| Formula | System | Functional | Remark | Result |
|---|---|---|---|---|
| interstitial H near the interface of amorphous ZrO2 on amorphous Al2O3 | 2.8 Å into the amorphous ZrO2 from interface 1, bonded to 1 O at charge +1, bonded to 2 Zr at charge -1 | HSE06 hybrid DFT | one site in one model; a metastable level; the glass itself may hold the carrier; the H stays a proton, with its electrons on the stack's own atoms; its depth differs with its charge; this method missed its lab check; includes rebonding | vertical defect level above the valence band edge of amorphous ZrO₂, charge state 0 to +1 3.50 eV; E_relax after vertical transition (0 → +1) 1.18 eV; configuration-coordinate difference ΔQ between the +1 and 0 charge states 6.2 amu^½ Å |
| interstitial H near the interface of amorphous ZrO2 on amorphous SiO2 | 0.8 Å into the amorphous SiO2 from interface 1, bonded to 1 O at charge +1, bonded to 1 Zr at charge -1 | HSE06 hybrid DFT | one site in one model; a metastable level; includes a wider rearrangement of the stack; the H stays a proton, with its electrons on the stack's own atoms; not converged with the cell's size; this method missed its lab check; includes rebonding | vertical defect level above the valence band edge of amorphous ZrO₂, charge state -1 to 0 0.11 eV; E_relax after vertical transition (-1 → 0) 2.54 eV; configuration-coordinate difference ΔQ between the 0 and -1 charge states 25.5 amu^½ Å |